Formula, Space group, System, Functional, Remark, Result
Ta2ZrN3, P6_3/mmc, -, DFT-PBEsol, -, mean density of states in a window of roughly ±0.4 eV centred on E_F 0.360 states/eV per atom; modulus of rigidity (Hill average) 221.2 GPa; VRH-averaged elastic modulus E 536.0 GPa; elastic modulus C11 558.1 GPa; elastic modulus C12 161.4 GPa; elastic modulus C13 161.8 GPa
In2B4As3Sb3, P3m1, -, DFT (LDA), -, mean density of states in a window of roughly ±0.4 eV centred on E_F 0.127 states/eV per atom
AlGa5N3P3, Cm, -, HSE06+D3(BJ), -, mean density of states in a window of roughly ±0.4 eV centred on E_F 0.042 states/eV per atom; energy relative to the composition-weighted average of Al2NP and Ga2NP in their R3m forms 16.18 meV atom⁻¹
W3Co, Pm-3n, -, DFT (r2SCAN), -, mean density of states in a window of roughly ±0.4 eV centred on E_F 0.753 states/eV per atom; spin polarization near the Fermi level -20.60 %; maximum zone-centre phonon frequency ω_max of the modelled cell 265.0 cm-1; largest local spin magnetic moment μ_spin 1.683 Bohr magnetons
Mg2GaSi, C2, -, AM05, -, mean density of states in a window of roughly ±0.4 eV centred on E_F 0.235 states/eV per atom
TiZrBi, I4/mmm, -, SOGGA, -, mean density of states in a window of roughly ±0.4 eV centred on E_F 1.039 states/eV per atom
PdPt5Cu2, I4/mmm, -, r2SCAN+SOC, doubtful, mean density of states in a window of roughly ±0.4 eV centred on E_F 0.849 states/eV per atom
CoMn, Pm-3m, -, vdW-DF2, -, mean density of states in a window of roughly ±0.4 eV centred on E_F 0.924 states/eV per atom; spin polarization near the Fermi level 71.37 %; maximum zone-centre phonon frequency ω_max of the modelled cell 278.0 cm-1; largest local spin magnetic moment μ_spin 2.860 Bohr magnetons
MoCoNi2Al2, I4/mmm, -, DFT (r2SCAN), -, mean density of states in a window of roughly ±0.4 eV centred on E_F 0.485 states/eV per atom; spin polarization near the Fermi level 14.86 %; largest local spin magnetic moment μ_spin 1.393 Bohr magnetons
Rh4Cu, I4/m, -, LAK, -, mean density of states in a window of roughly ±0.4 eV centred on E_F 1.207 states/eV per atom
Al3Co4Si4, I-43m, on the lattice of Mg3Co4Si4, DFT (LDA), -, mean density of states in a window of roughly ±0.4 eV centred on E_F 0.427 states/eV per atom
Co4Ni2AlIn5, I4/mmm, -, AM05, -, mean density of states in a window of roughly ±0.4 eV centred on E_F 0.687 states/eV per atom
PtAgC4N4, Cmcm, -, r2SCAN+rVV10, -, mean density of states in a window of roughly ±0.4 eV centred on E_F 0.283 states/eV per atom
Cs2ZnF5, P4/mmm, -, DFT-PBEsol, -, mean density of states in a window of roughly ±0.4 eV centred on E_F 0.583 states/eV per atom; modulus of rigidity (Hill average) 11.63 GPa; VRH-averaged elastic modulus E 29.80 GPa; elastic modulus C11 36.17 GPa; elastic modulus C12 6.66 GPa; elastic modulus C13 18.90 GPa
LuCo2Ge2, Fmmm, -, hybrid DFT (HSE06), -, mean density of states in a window of roughly ±0.4 eV centred on E_F 0.247 states/eV per atom
WVSe3Te, P3m1, on the lattice of WMoSe3Te, rVV10, -, mean density of states in a window of roughly ±0.4 eV centred on E_F 0.338 states/eV per atom; spin polarization near the Fermi level -21.96 %; largest local spin magnetic moment μ_spin 0.937 Bohr magnetons
CrMo2Os6Si3, Immm, -, hybrid DFT (HSE06), -, mean density of states in a window of roughly ±0.4 eV centred on E_F 0.577 states/eV per atom
TiSe2, Pbcn, -, DFT (LDA), -, mean density of states in a window of roughly ±0.4 eV centred on E_F 0.411 states/eV per atom
Lu2ZrN3, P-3m1, -, SOGGA11, -, mean density of states in a window of roughly ±0.4 eV centred on E_F 0.176 states/eV per atom
LaSn2Sb, P4/mmm, -, TM, -, mean density of states in a window of roughly ±0.4 eV centred on E_F 0.617 states/eV per atom
CrAu3, Pm-3m, -, OFR2, not the ground state, mean density of states in a window of roughly ±0.4 eV centred on E_F 0.436 states/eV per atom; largest local spin magnetic moment μ_spin 3.839 Bohr magnetons
ZrTi3Te8, R-3m, "-1.5% uniaxial strain along [1-100], other dimensions held", r2SCAN+D3(BJ), -, mean density of states in a window of roughly ±0.4 eV centred on E_F 0.391 states/eV per atom; energy relative to the unstrained structure 1.285 meV atom⁻¹; uniaxial normal stress (compression negative) -1.053 GPa
HfTa5C6, P-3m1, -, optB88-vdW, -, mean density of states in a window of roughly ±0.4 eV centred on E_F 0.297 states/eV per atom
Mg3NiPd2, P4/mmm, -, DFT (r2SCAN), -, mean density of states in a window of roughly ±0.4 eV centred on E_F 0.360 states/eV per atom; maximum zone-centre phonon frequency ω_max of the modelled cell 317.6 cm-1